Calculated properties

Formula, Space group, Case, Functional, Remark, Result
Ba5Cd, C2/m, -, HSE06, -, calculated bandgap energy 0.00 eV
rhombohedral Co3Ge2, R-3m, -, PBEsol, -, cell volume per atom 12.4 Å³/atom
orthorhombic Co2BiSbO8, Immm, -, r2SCAN, doubtful: it includes the strain energy of another functional's geometry, ΔH_f -1.20 eV per atom
TiBrI2, Ama2, +3% uniaxial strain along [010], r2SCAN+D3(BJ), -, longest I–X distance (X = first-shell neighbor) 2.796 angstrom; avg. transverse strain ε_T -0.341 %
trigonal HfTiAsSb, P3m1, ordered P3m1 structure with 25% unlike-atom pairs, r2SCAN-L, -, N(E) within ~0.4 eV of E_F 0.622 states/eV per atom
orthorhombic Ga4Sb4P5As3, Pmm2, at the lattice parameters of Ga4Al4P5As3, sX-LDA, -, calculated bandgap energy 0.00 eV
trigonal CoCuSn2, P-3m1, -, LDA, doubtful: it includes the strain energy of another functional's geometry, ΔH_f -0.07 eV per atom
trigonal Cd3Zn5S4Se4, P3m1, -, Stillinger-Weber (force field), -, K_0 71 GPa
trigonal Sn3HfS3Se5, P3m1, -, HSEsol, -, calculated bandgap energy 1.27 eV
monoclinic AlBNP, C2/m, at the lattice parameters of GaBNP, r2SCAN+rVV10, -, calculated E_g^dir 2.296 eV
Ba2RuCoO6, Fm-3m, -, PBEsol+SOC, -, calculated bandgap energy 0.00 eV
cubic MnFe7, Fm-3m, -, OFR2, doubtful: it includes the strain energy of another functional's geometry, ΔH_f 0.22 eV per atom
orthorhombic Pb3CdS4, Imma, -, vdW-DF-C09, -, hole effective mass (harmonic mean over directions) 0.247 m₀
monoclinic In6S7, P21/m, "-2.25% (010) biaxial strain, out-of-plane dimension fixed", r2SCAN, -, strain energy E_s 8.403 meV/atom; average in-plane stress (tensile positive) -2.595 GPa
MgYNO, Pca21, -, PBEsol, -, cell volume per atom 12.6 Å³/atom
Zr5SSe4Te5, P3m1, -, rev-vdW-DF2, -, ΔH_f -1.16 eV per atom